Computed values

- CHF3 adsorbed on bare Mo(110), coverage 0.89 per nm², intact: r2SCAN+rVV10 distortion energy of the surface on adsorption 0.01 eV, energy cost of distorting the adsorbate from its free geometry to its adsorbed geometry 0.01 eV, interaction energy (E_int) of the distorted fragments, adsorbate and surface -0.29 eV, E_ads,nl (nonlocal dispersion part of the adsorption energy) -0.19 eV, change in zero-point energy upon adsorption 0.01 eV, highest harmonic vibrational frequency of the adsorbate 3089 cm-1
- amorphous SiO2 with 4.1 OH per nm², etch step (*O)2Si(OH)2 + H2O(g) → (*O)Si(OH)3 + *OH (H2O breaking the Si-O back bond, with a neighbouring group of the surface as the proton's relay; once the site has reacted with 1 H2O), at the Si that starts bonded to O at 1.62, O at 1.63, O at 1.63 and O at 1.64 Å, whose 1.64 Å bond breaks, 1.45 nm² cell: rev-vdW-DF2//r2SCAN+rVV10 (remark: r2SCAN+rVV10 missed its lab check on barriers; one patch of a glass that a learned potential made; one site of one small amorphous model; the surface is metastable, as it has a lower form) reaction barrier measured from the adsorbed initial state 2.15 eV, energy of the transition state with respect to the infinitely separated reactants 1.40 eV, ΔE‡_rev 1.61 eV
- theta-Al2O3 (space group C2/m), F on O's site, charge 0, spin 1/2, on the O site with 3 Al at a mean 1.79 Å, about Cs symmetry: r2SCAN on HSE06 geometries (remark: this charge is never the stable one) total spin population on the Al atoms 0.61 electrons, total spin population on the F atoms 0.11 electrons, total spin population on the O atoms 0.28 electrons
- a-In–Ga–Zn–O with cation ratio In:Ga:Zn = 1:2:1, In atom (neighbours O at 2.06, 2.15, 2.15 and 2.35 Å; H at 1.86 Å; nearest metal Ga at 2.92 Å; 1.86 Å from the defect) at an O vacancy holding one H (charge 0; as H on metal; the missing O was bonded to 2 In and 1 Ga; nearest metals Zn at 1.7 Å, Ga at 1.9 Å, In at 2.4 Å, In at 2.5 Å and In at 3.8 Å): DFT (r2SCAN) (remark: a learned potential made the glass; it may ionize in a larger cell; this form is never the stable one in HSE06) atomic s spin population ρs in the PAW sphere 0.060 electrons, p-orbital spin population in the atom's PAW sphere 0.048 electrons, d-orbital spin population in the atom's PAW sphere 0.007 electrons
- interstitial F in amorphous In-Ga-Zn oxide (In:Ga:Zn = 1:3:6), at a site where it rests at charge -1 as a fluoride ion, with F bonded to Ga at 1.91 Å, Ga at 2.02 Å, Fermi level at the conduction band minimum, against ½F2: HISS (remark: a learned potential made the glass; not checked against measurements; one site in one model) formation energy in charge state -1 -4.03 eV
- hexagonal GaN, Cu_Ga, defect charge -1, spin moment 1 μB, n_def = 1×10²⁰ cm⁻³, scattering by free carriers excluded, direction-averaged: HSE06 (partly with r2SCAN force constants) + T-matrix and Boltzmann transport (remark: the same calculation in r2SCAN missed its lab check on dopants that give free carriers; the defect's scattering is probably a little low; leaves out scattering by the defect's spin or reorientation) κph at T = 200 K 97.8 W/m·K, κph at T = 400 K 65.7 W/m·K, κph at T = 600 K 50.6 W/m·K
- Ag at the Ru(0001)/β-Si3N4(0001) coincidence interface, substitutional on Ru (0.9 Å from the interface plane, one solute per 1.58 nm²), 25:3 commensurate cells, misorientation 30°, Si3N4 strains 2.6% and 2.6%: DFT (r2SCAN) (remark: not checked against measurements; an idealized interface, with no sites tried inside the Si3N4) segregation energy relative to a substitutional site in bulk Ru (negative = favorable segregation) -0.71 eV
- clean Si(001)-(2×1) surface, reaction GeCl2(g) → GeCl2* (addition to dangling bonds; the Ge atom bridges the two sites) at neighbouring atoms of two dimers in one row (bare Si and bare Si), 2.36 nm² surface cell: RPBE//r2SCAN+rVV10 (remark: not checked against measurements; a state with two lone dangling bonds may have a lower, spin-polarized form) E(product) − E(separated reactants) -0.87 eV
- O-deficient site (V_O) with 2 H added, close to the a-SiO2/a-InGaZnO4 interface, z = 3.3 Å into amorphous InGaZnO4, with z = 0 at interface 1: TASK (remark: one site in one model; shallow levels aren't counted; the passivant doesn't stay bonded at the defect; includes a wider rearrangement of the stack) thermodynamically stable charge state with EF at the valence band maximum of amorphous InGaZnO4 4 e, equilibrium charge state at EF = EC in a-InGaZnO4 2 e
- amorphous ternary oxide containing indium and zinc in a mole ratio of 1 to 5, O atom (bonded to 1 In and 2 Zn; 3.67 Å from the defect) at interstitial H (charge -1; as a hydroxyl; nearest metals Zn at 2.4 Å, Zn at 2.5 Å, In at 2.6 Å, Zn at 2.7 Å and In at 2.9 Å): DFT (r2SCAN) (remark: not checked against measurements; a learned potential made the glass; it may ionize in a larger cell; metals trap two of the electrons, and in HSE06 such forms are almost never as stable as charge +1; without the cell's charged background, about 0.2 eV higher per unit of positive charge; with the core hole its sign may differ) ΔEB(O 1s, initial state) with respect to the pristine-film O average -0.31 eV, defect-induced initial-state shift in the O 1s binding energy of the same atom -0.03 eV
- hydroxylated monoclinic ZrO2(-111), with 4.5 bridging OH per nm², tricarbonyl(trimethylenemethane)ruthenium adsorbed on a full inhibitor layer of acetic acid (bound by AcOH + OH* → C2H3O2* + H2O; 4.5 per nm²), 1.33 nm² cell: transition-state theory on optB88-vdW//r2SCAN+rVV10 (remark: not checked against measurements; with estimated vibrations) Arrhenius activation energy for molecular desorption (250 °C) 0.85 eV, base-10 logarithm of the rate constant for desorption of the intact molecule in s⁻¹ at 150 °C 7.7, base-10 logarithm of the rate constant for desorption of the intact molecule in s⁻¹ at 250 °C 9.6, base-10 logarithm of the rate constant for desorption of the intact molecule in s⁻¹ at 350 °C 10.9
- an O vacancy near the interface of orthorhombic Hf0.5Zr0.5O2(100) on amorphous SiO2, 5.9 Å into the orthorhombic Hf0.5Zr0.5O2 from interface 1, at a site bonded to 1 Hf + 2 Zr: HISS (remark: one site in one model; the same calculation in HSE06 missed its lab check) (+2/+1) charge transition level above the VBM of orthorhombic Hf0.5Zr0.5O2 4.25 eV, (+1/0) charge transition level above the VBM of orthorhombic Hf0.5Zr0.5O2 4.74 eV, (0/-1) charge transition level above the VBM of orthorhombic Hf0.5Zr0.5O2 5.80 eV, (-1/-2) charge transition level above the VBM of orthorhombic Hf0.5Zr0.5O2 5.95 eV
- gas-phase dissociative electron attachment e⁻ + Mg(OH)(OiPr) → Mg(OH) + OiPr⁻: B2GP-PLYP-D3(BJ)//ωB97X-D3(BJ) (remark: not checked against measurements) thermodynamic threshold energy at 0 K 2.35 eV
- missing O atom with H added, near the boundary of amorphous HfO2 on amorphous InGa3Zn2O8, z = 0.7 Å into amorphous InGa3Zn2O8, with z = 0 at interface 2: hybrid DFT (HSE06) (remark: one site in one model; not checked against measurements) dissociation energy for release of a free H atom, defect charge q = +1 in both initial and final states 3.22 eV
- N on O's site in amorphous In-Ga-Zn oxide (In:Ga:Zn = 2:1:1), mean over sites: DFT (r2SCAN) (remark: a learned potential made the glass; not checked against measurements, and a related check on crystals missed; a single hole may be bound too weakly) Ec − ε(+1/0) 0.71 eV, Ec − ε(0/−1) 0.49 eV, ε(+1/0) − Ev 0.54 eV, ε(0/−1) − Ev 0.76 eV
- amorphous ternary oxide containing indium and gallium in a mole ratio of 1 to 5, O atom (bonded to 1 In and 2 Ga; 3.69 Å from the defect) at an O vacancy holding one H (charge +1; as H on metal; the missing O was bonded to 3 Ga; nearest metals Ga at 1.8 Å, Ga at 2.2 Å, Ga at 2.3 Å, Ga at 2.8 Å and Ga at 3.4 Å): DFT (r2SCAN) (remark: not checked against measurements; a learned potential made the glass; without the cell's charged background, about 0.2 eV higher per unit of positive charge; with the core hole its sign may differ) ΔEB(O 1s, initial state) with respect to the pristine-film O average -0.32 eV, defect-induced initial-state shift in the O 1s binding energy of the same atom 0.03 eV
- [Cd(H2O)7]2+ cation in aqueous media, capped trigonal prismatic, singlet: B3LYP-D4/C-PCM with no outer waters shortest bond distance between cadmium and an aqua ligand 2.363 Å, greatest cadmium–oxygen bond length to an aqua ligand 2.434 Å
- isolated Li⁰–Hg⁰ atom pair, lowest electronic state found, classical scattering, repulsive part of the potential, vs. center-of-mass energy: scalar-relativistic LDA (remark: not checked against measurements) momentum transfer cross-section σmt at a collision energy of 100 eV 2.31 Å², momentum transfer cross-section σmt at a collision energy of 300 eV 1.23 Å², momentum transfer cross-section σmt at a collision energy of 1000 eV 0.552 Å², momentum transfer cross-section σmt at a collision energy of 3000 eV 0.233 Å²
- ZrN (space group Fm-3m), randomly placed O atoms on N sites, 12.0 per 100 lattice sites, or 24% of the N sites: DFT (PBEsol) DOS at EF 0.33 states/(eV atom)
- a-In–Ga–Zn–O with cation ratio In:Ga:Zn = 4:2:3, O atom (neighbours Zn at 2.00 Å (which has 4 O), In at 2.09 Å (5 O), In at 2.20 Å (5 O), In at 2.45 Å (6 O); 2.23 Å from the defect) at an O vacancy (charge +2; the missing O was bonded to 2 In, 1 Ga and 1 Zn; nearest metals Zn at 2.0 Å, In at 2.3 Å, In at 2.4 Å, Ga at 2.5 Å and Ga at 2.7 Å): r2SCAN ΔSCF (remark: not checked against measurements; a learned potential made the glass; without the cell's charged background, about 0.2 eV higher per unit of positive charge) ΔBE(O 1s) relative to the O mean in the defect-free film 0.14 eV
- non-crystalline InGaZnO4 formed by cooling at 270 kelvin per picosecond, O atom (bonded to 3 In; 2.76 Å from the defect) at an O vacancy holding one H (charge -1; as H on metal; the missing O was bonded to 2 In and 2 Zn; nearest metals Zn at 1.8 Å, In at 2.1 Å, Zn at 2.1 Å, In at 2.4 Å and Ga at 3.3 Å): LAK on r2SCAN geometries (remark: such values missed their lab check; a learned potential made the glass; it may ionize in a larger cell; metals trap two of the electrons, and in HSE06 such forms are almost never as stable as charge +1) oxygen-17 quadrupolar coupling C_Q 5.69 MHz
- clean Ge(100)-p(2×2) surface with asymmetric dimers, surface Ge atom (bonded to 3 Ge, and to Mo of the adsorbate; 0.5 Å below the adsorbate-free surface's top heavy atom) beside intact adsorbed MoO2Cl2, adsorbed at an areal density of 0.78/nm²: PBEsol ΔSCF on r2SCAN+rVV10 geometries (remark: its lab check passed, but had no case like this; a 3p hole stands in for the 3d one) Ge 3d5/2 binding energy (referenced to the vacuum level of the adsorbate-free surface, calibrated to one measured line) 33.67 eV, germanium 3d5/2 core-electron binding energy shift (ΔCEBE) from the same level in the substrate -0.15 eV
- RuSi (space group Pm-3m), free-standing 0.62 nm thick (110) film, 3 atomic layers: PBEsol on rescaled r2SCAN geometries DOS at EF 0.505 states/(eV atom)
- gas-phase dissociation TaCl4(OSiMe3) → TaCl3(OSiMe3) + Cl: PBE0-D3(BJ)//ωB97X-D3(BJ) (remark: not checked against measurements) dissociation energy at 0 K 4.00 eV